Simulation summary

Q: What does rev-vdW-DF2 on r2SCAN+rVV10 geometries give for one K atom on defect-free freestanding single-layer 1T-PtS2 (remark: not checked against measurements; assumes that the spin changes freely)?
A: The through-plane migration barrier across the sheet from the landing site is 6.07 eV.

Q: What does RPBE + harmonic transition-state theory on rescaled r2SCAN geometries and vibrations give for interstitial argon (Ar_{i}) diffusion in NiAl [Pm-3m, no. 221] (at 1 bar Ar, assuming a dilute solution and no compound formation) (remark: not checked against measurements; the small cell strains the interstitial, raising its energy; the small cell strains the saddle, raising its energy)?
A: The log10 permeability in atoms/(m·s) at 100 °C is -139.1, the log10 permeability in atoms/(m·s) at 400 °C is -70.2 and the log10 permeability in atoms/(m·s) at 800 °C is -38.3.

Q: What does HSE06 give for Sn on Si's site in beta-Si3N4 [P63/m] (charge -1, spin 1/2, about Cs symmetry) (remark: this charge is never the stable one)?
A: The total net spin on nitrogen atoms is 0.54 electrons, the total net spin on silicon atoms is 0.05 electrons and the total net spin on tin atoms is 0.41 electrons.

Q: What does ωB97M-V//ωB97X-D3(BJ) give for the gas-phase dissociation Ir(SiH3)(CO)2 → Ir(SiH3)(CO) + CO (remark: not checked against measurements)?
A: The D_0 is 1.95 eV.